First-principles data

crystal & symmetry & theory & average interband ε₂ between 800 and 2500 nm \\
\hline
monoclinic Ag$_3$Bi$_4$S$_8$ & C2/m & DFT-r2SCAN & 9.3 \\
monoclinic Sr$_2$PdSn$_3$ & Cm & DFT-r2SCAN & 29 \\
tetragonal ZrZn$_2$Sn & P4/mmm & DFT-r2SCAN & 14 \\
monoclinic IrPd$_3$Sn$_4$ & Pm & DFT-r2SCAN & 32 \\
orthorhombic Sc$_2$Ag$_3$Ga$_2$ & Cmmm & DFT-r2SCAN & 31 \\
rhombohedral Cu$_4$GaTe$_5$ & R3m & r2SCAN+rVV10 & 17 \\
orthorhombic TiWSi & Pnma & DFT-r2SCAN & 35 \\
tetragonal Sc$_2$FePtC & P4/mmm & DFT-r2SCAN & 25 \\
tetragonal HfRu$_2$IrB & P4/mmm & DFT-r2SCAN & 16 \\
orthorhombic Pd$_5$Pt$_6$Ga & Immm & DFT-r2SCAN & 62 \\
monoclinic Nb$_2$BeGe & P2$_1$/m & DFT-r2SCAN & 36 \\
Sc3RuPd2Ge3 & Amm2 & DFT-r2SCAN & 24 \\